Computed values

GGA-PBE predicts that Y2Ga2AlInN6 (P1) (P1 order with 43% unlike pairs) has a density ρ of 5.342 g/cm^3, an average nearest-neighbor distance of 2.015 Å, a length of lattice vector a of 6.042 Å, a unit-cell parameter b of 8.051 Å and a c-axis lattice parameter of 8.069 Å.

GGA-PBE gives NbSiC2 (P-4m2) a density ρ of 4.820 g/cm^3, an average nearest-neighbor distance of 1.974 Å, a length of lattice vector a of 3.215 Å, a c-axis lattice parameter of 4.835 Å and an avg. NN distance at the Nb site (4 neighbors) of 2.095 Å.

PBE+D3(BJ) predicts that BiTaO$_2$Se$_2$ (P3m1, No. 156) has a density ρ of 8.549 g/cm^3, an average nearest-neighbor distance of 2.418 Å, a length of lattice vector a of 3.285 Å, a c-axis lattice parameter of 12.05 Å and an avg. NN distance at the O site (3 neighbors) of 2.194 Å.

GGA-PBEsol predicts that ZnSnNAs (R3m, No. 160) has a density ρ of 6.049 g/cm^3, an average nearest-neighbor distance of 2.161 Å, a length of lattice vector a of 3.726 Å, a c-axis lattice parameter of 18.70 Å and an average first-shell bond length around the Zn site of 2.017 Å.

GGA-PBEsol predicts that fluorite-type purple plague ([001] axis strained uniaxially by -1.5%) has a density ρ of 7.742 g/cm^3, an average nearest-neighbor distance of 2.595 Å, a shortest center-to-vertex distance in the Au coordination polyhedron of 2.595 Å, a maximum distance from Au to its first-shell neighbors of 2.595 Å and an average lateral strain of 0.583 %. Experiment gives unstrained AuAl2 (C1, Fm-3m) a density of 7.5 g/cm³.

GGA-PBE predicts that ZrVSi2 (Pmc21) has a density ρ of 5.247 g/cm^3, an average nearest-neighbor distance of 2.511 Å, a length of lattice vector a of 3.715 Å, a unit-cell parameter b of 5.087 Å, a c-axis lattice parameter of 6.643 Å and an avg. NN distance at the V site (7 neighbors) of 2.667 Å.

GGA-PBEsol predicts that CdSn$_2$SSe$_2$ (P3m1, No. 156) has a density ρ of 6.192 g/cm^3, an average nearest-neighbor distance of 2.854 Å, a length of lattice vector a of 4.107 Å, a c-axis lattice parameter of 9.910 Å and an avg. NN distance at the Cd site (6 neighbors) of 2.796 Å.

GGA-PBE predicts that Zr4Co7Ge6 (Im-3m) (+1.5% uniaxial strain along [001]) has a density ρ of 8.174 g/cm^3, an average nearest-neighbor distance of 2.516 Å, a shortest center-to-vertex distance in the Ge coordination polyhedron of 2.425 Å, a maximum distance from Ge to its first-shell neighbors of 2.878 Å and an average lateral strain of -0.413 %.

GGA-PBEsol predicts that KSrHfBiO$_6$ (F-43m, No. 216) ((001) biaxial strain, ε = +2.25%) has a density ρ of 6.924 g/cm^3, an average nearest-neighbor distance of 2.246 Å, a shortest center-to-vertex distance in the Bi coordination polyhedron of 2.059 Å, a maximum distance from Bi to its first-shell neighbors of 2.126 Å and a relative change in the (001) interplanar spacing of -0.834 %.

GGA-PBE predicts that Co2B (I4/mcm) has a density ρ of 8.183 g/cm^3, an average nearest-neighbor distance of 2.127 Å, a length of lattice vector a of 4.950 Å, a c-axis lattice parameter of 4.264 Å and an avg. NN distance at the Co site (15 neighbors) of 2.463 Å. Experiment gives Co2B (I4/mcm) a density of 8.048 g/cm³ (X-ray) and a = 5.016, c = 4.22 Å (CuAl2 type, X-ray powder diffraction).

GGA-PBE predicts that CuV2O6 (C2/m) has a density ρ of 3.730 g/cm^3, an average nearest-neighbor distance of 1.744 Å, a length of lattice vector a of 9.673 Å, a unit-cell parameter b of 3.588 Å, a c-axis lattice parameter of 6.823 Å and a lattice angle β of the conventional cell of 100.6 degrees.

GGA-PBE gives V$_3$AgZn$_8$ (P4/mmm, No. 123) (remark: doubtful) a density ρ of 7.475 g/cm^3, an average nearest-neighbor distance of 2.718 Å, a length of lattice vector a of 3.877 Å, a c-axis lattice parameter of 11.58 Å and an avg. NN distance at the Ag site (12 neighbors) of 2.764 Å.

GGA-PBEsol gives InB$_2$N$_2$Sb (Cm, No. 8) a density ρ of 3.821 g/cm^3, an average nearest-neighbor distance of 1.624 Å, a length of lattice vector a of 16.19 Å, a unit-cell parameter b of 2.998 Å, a c-axis lattice parameter of 11.27 Å and a lattice angle β of the conventional cell of 114.6 degrees.

GGA-PBE predicts that dysprosium oxychloride (DyOCl) (Cmme, No. 67) has a density ρ of 6.828 g/cm^3, an average nearest-neighbor distance of 2.544 Å, a length of lattice vector a of 5.552 Å, a unit-cell parameter b of 5.559 Å, a c-axis lattice parameter of 6.743 Å and an avg. NN distance at the Dy site (4 neighbors) of 2.269 Å.

GGA-PBE gives strontium zirconate (SrZrO$_3$) (R3m, No. 160) a density ρ of 5.154 g/cm^3, an average nearest-neighbor distance of 2.185 Å, a length of lattice vector a of 5.895 Å, a c-axis lattice parameter of 7.286 Å and an avg. NN distance at the Zr site (6 neighbors) of 2.094 Å. Experiment gives SrZrO3 (Pnma) a density of 5.48 g/cm³.

LDA gives MgCd$_4$S$_4$Se (I-4m2, No. 119) a density ρ of 4.723 g/cm^3, an average nearest-neighbor distance of 2.481 Å, a length of lattice vector a of 4.090 Å, a c-axis lattice parameter of 28.62 Å and an avg. NN distance at the Mg site (4 neighbors) of 2.421 Å.

GGA-PBEsol gives rock-salt strontium selenide (Fm-3m, No. 225) a density ρ of 4.629 g/cm^3, an average nearest-neighbor distance of 3.103 Å, a length of lattice vector a of 6.206 Å and an avg. NN distance at the Se site (6 neighbors) of 3.103 Å. In experiments on it, the density is 4.53 g/cm³ (rock-salt, calculated density) and a = 6.23 Å (cF8).

GGA-PBEsol predicts that Y$_2$AuAgSb$_4$ (P-4m2, No. 115) has a density ρ of 8.624 g/cm^3, an average nearest-neighbor distance of 2.967 Å, a length of lattice vector a of 4.302 Å, a c-axis lattice parameter of 10.09 Å and an avg. NN distance at the Y site (12 neighbors) of 3.253 Å.

r²SCAN predicts that CoPtNiSi₆ (P3m1) has a density ρ of 6.468 g/cm^3, an average nearest-neighbor distance of 2.308 Å, a length of lattice vector a of 3.838 Å, a c-axis lattice parameter of 9.685 Å and an avg. NN distance at the Pt site (8 neighbors) of 2.469 Å.

GGA-PBEsol gives silver bifluoride (AgHF$_2$) (R-3m, No. 166) (at p = 4 GPa) a density ρ of 5.509 g/cm^3, an average nearest-neighbor distance of 1.453 Å, a shortest center-to-vertex distance in the F coordination polyhedron of 1.136 Å, a maximum distance from F to its first-shell neighbors of 1.136 Å and a volume change of -20.50 %.

GGA-PBE predicts that RuNbMo$_2$O$_{10}$ (P4mm, No. 99) has a density ρ of 4.715 g/cm^3, an average nearest-neighbor distance of 1.807 Å, a length of lattice vector a of 7.009 Å, a c-axis lattice parameter of 3.914 Å and an average first-shell bond length around the Ru site of 1.953 Å.

GGA-PBE gives Ga$_8$Sb$_7$As (F-43m, No. 216) a density ρ of 5.284 g/cm^3, an average nearest-neighbor distance of 2.635 Å, a length of lattice vector a of 12.31 Å and an avg. NN distance at the Sb site (4 neighbors) of 2.680 Å.

rev-vdW-DF2 predicts that Pb2InNbO6 (Pmm2) has a density ρ of 7.851 g/cm^3, an average nearest-neighbor distance of 2.044 Å, a length of lattice vector a of 3.909 Å, a unit-cell parameter b of 7.950 Å, a c-axis lattice parameter of 4.888 Å and an avg. NN distance at the Nb site (5 neighbors) of 1.949 Å.

GGA-PBEsol gives FePI (Pmn21) a density ρ of 6.814 g/cm^3, an average nearest-neighbor distance of 2.341 Å, a length of lattice vector a of 3.540 Å, a unit-cell parameter b of 5.046 Å, a c-axis lattice parameter of 5.832 Å and an avg. NN distance at the P site (3 neighbors) of 2.244 Å.